According to LDA, Al4Ga2N3As3 (Cm, no. 8) (+1.6% uniaxial strain parallel to [100]) has an atomic volume of 15.8 Å3/atom. At the LDA level, Sn5Ge4Si3 (P3m1) shows an atomic volume of 26.3 Å3/atom. At the PBEsol level, HfSnSe (P4/nmm) shows an atomic volume of 21.0 Å3/atom. At the PBEsol level, AlCuNi (Amm2, no. 38) shows an atomic volume of 13.7 Å3/atom.